Simulation summary

The etch step (*O)2SiCl2 + Cl2(g) → (*O)SiCl3 + *OCl (Cl2 breaking the Si-O back bond) on (0001)-oriented α-quartz (SiO2) with 9.7 × 10¹⁴ geminal surface hydroxyls per cm² (in-plane cell area of 1.44 nm²) was studied in transition-state theory on HSE06-D3(BJ)//r2SCAN+rVV10 with a ωB97M-V cluster correction (remark: r2SCAN+rVV10 missed its lab check on barriers; a lower path may exist), where its log10 of the rate of crossing the barrier in s⁻¹ (from the gas at 1 Torr, per free site, 25 °C) equals -48.9, its log10 of the rate of crossing the barrier in s⁻¹ (from the gas at 1 Torr, per free site, 250 °C) equals -27.2, its log10 of the rate of crossing the barrier in s⁻¹ (from the gas at 1 Torr, per free site, 600 °C) equals -15.5, its log10 of the rate constant of crossing the barrier in s⁻¹ (from the adsorbed state, 25 °C) equals -43.0, its log10 of the rate constant of crossing the barrier in s⁻¹ (from the adsorbed state, 250 °C) equals -19.7 and its log10 of the rate constant of crossing the barrier in s⁻¹ (from the adsorbed state, 600 °C) equals -7.4.
The etch step (*Si)SiCl3 + HF(g) → *SiH + SiCl3F(g) (HF breaking the last Si-Si back bond) on Si(111), with one H on each top Si atom (1.15 nm² cell) was studied in transition-state theory on RPBE//r2SCAN+rVV10 (remark: r2SCAN+rVV10 missed its lab check on barriers), where its log10 of the rate of crossing the barrier in s⁻¹ (from the gas at 1 Torr, per free site, 25 °C) equals -27.9, its log10 of the rate of crossing the barrier in s⁻¹ (from the gas at 1 Torr, per free site, 250 °C) equals -14.8 and its log10 of the rate of crossing the barrier in s⁻¹ (from the gas at 1 Torr, per free site, 600 °C) equals -7.6.